1. gas-phase dissociation Rh(hfac)(CO) → Rh(hfac) + CO, hfac: hexafluoroacetylacetonato: r2SCAN-D4//ωB97X-D3(BJ) (remark: not checked against measurements; a ground state's spin is unsure) BDE at 0 K 2.56 eV
2. monoclinic HfO2 [P2_1/c], point defect Mn_Hf, total magnetic moment 3 μB for q = 0 and 4 μB for q = -1: HISS (remark: the host also self-traps holes; such values missed their lab check) vertical luminescence energy for valence-band hole capture, initial defect charge -1 0.79 eV, vertical absorption energy for exciting a valence band electron to the defect at charge 0 3.59 eV